compound & symmetry & case & functional & result & measured \\
\hline
CsCeCdSe3 & Cmcm & - & DFT (r2SCAN) & theoretical density 5.06 g/cm^3; decomposition energy ΔE_d (compound minus competing phases) -19 meV atom⁻¹; cohesive energy 3.85 eV/atom & density = 5.233 g/cm³ (orthorhombic, 153 K, calculated from X-ray cell) \\
Ba₂RbI₅ & Cmcm, orthorhombic & - & DFT (PBE) & magnetization M 0.0 μ_B/atom & - \\
Pd₂MnV & I4/mmm, tetragonal & - & DFT (r2SCAN) & largest atom-resolved magnetic moment 3.93 Bohr magnetons; saturation magnetic polarisation J_s 0.00 T; absolute DOS spin polarization at E_F 0.0 %; ferromagnetic stabilization energy relative to the lowest competing magnetic order -320 meV per magnetic atom & - \\
IrPS & Pmn2₁, orthorhombic & - & DFT (r2SCAN) & theoretical density 9.03 g/cm^3; cohesive energy 5.33 eV/atom & IrPS (pyrite type): density = 9.4 g/cm³ (298 K, X-ray density) \\
Ni₂Li₃F₉ & P1, triclinic & - & r2SCAN+U & largest atom-resolved magnetic moment 1.62 Bohr magnetons; saturation magnetic polarisation J_s 0.17 T; ferromagnetic stabilization energy relative to the lowest competing magnetic order 1 meV per magnetic atom & - \\
OsFeCl₈ & P2, monoclinic & - & DFT (r2SCAN) & μ_0M (r2SCAN) 0.00 T & - \\
NbNTe & P4/nmm, tetragonal & compare: mixture & PBEsol against the same mixture & PBEsol energy relative to the mixture of competing phases 230 meV atom⁻¹ & - \\
CrFeO₃ & R3c, rhombohedral & transition: Néel & PBE force theorem, Monte Carlo & Néel temperature from the magnetic force theorem 909 K & - \\
SrSi2 & P4332 & - & HSE06 with spin-orbit coupling & HSE06 band gap reduction due to spin-orbit coupling 0.00 eV & - \\
Lu2BiO4Br & Amm2 & - & r2SCANh & mean atomic volume 17 A^3/atom & - \\
ThCa₂I₆ & P3m1, trigonal & - & hybrid DFT (HSE06) & theoretical minimum direct band gap 0.98 eV & - \\
InYRa₂O₅ & P4/nmm, tetragonal & - & hybrid DFT (HSE06) & theoretical band gap 3.2 eV & - \\
MnRe₂B₂ & Immm, orthorhombic & - & DFT (r2SCAN) & mean atomic volume 10 A^3/atom & - \\
TaFr₂OF₅ & I4mm, tetragonal & - & r2SCAN+rVV10 & theoretical density 6.20 g/cm^3; decomposition energy ΔE_d (compound minus competing phases) 2 meV atom⁻¹ & - \\
BeBiCl₅ & C2/c, monoclinic & - & r2SCAN+rVV10 & formation enthalpy -1.4 eV/atom & - \\
CeLi₂As₂ & P3̄m1, trigonal & - & DFT (r2SCAN) & theoretical minimum direct band gap 0.79 eV & - \\
BeSiN2 & Pm & - & hybrid DFT (HSE06) & theoretical minimum direct band gap 6.14 eV; theoretical density 3.28 g/cm^3; decomposition energy ΔE_d (compound minus competing phases) -136 meV atom⁻¹ & BeSiN2 (wurtzite, P63mc): density = 3.12 g/cm³ (pycnometric) \\
K3OCl & Pnma & - & DFT (PBE) & theoretical density 2.01 g/cm^3; decomposition energy ΔE_d (compound minus competing phases) -2 meV atom⁻¹; cohesive energy 2.84 eV/atom & - \\
rubidium tetrafluoroborate & I4₁/amd, tetragonal & - & DFT (r2SCAN) & high-frequency dielectric constant ε_∞ (r2SCAN) 1.86 & - \\
perovskite CuSeO3 & Pnma & bands: r2scan & DFT (r2SCAN) & frontier d-electron bandwidth W 0.73 eV; dominant hopping parameter t for the frontier d bands 0.073 eV; effective lattice dimensionality set by the strong intersite hopping amplitudes 1; energy spread of the frontier d-orbital levels 0.00 eV & - \\
Mn₄NF₅ & P1̄, triclinic & - & r2SCAN+U & theoretical density 4.10 g/cm^3; decomposition energy ΔE_d (compound minus competing phases) 129 meV atom⁻¹ & - \\
Lu₇Cs₃Se₁₂ & Pnnm, orthorhombic & - & r2SCAN+rVV10 & energy cost of selenium loss to the elemental solid 3.27 eV per Se atom; first-step mass loss due to Se release 3.7 % & - \\
CrNbO4 & Cmmm & - & r2SCAN+U+rVV10 & largest atom-resolved magnetic moment 2.43 Bohr magnetons; saturation magnetic polarisation J_s 0.00 T; ferromagnetic stabilization energy relative to the lowest competing magnetic order -8 meV per magnetic atom & - \\
(C4H6N2)Br2 & C2/m & - & r2SCAN+D4 & formation enthalpy -0.1 eV/atom & - \\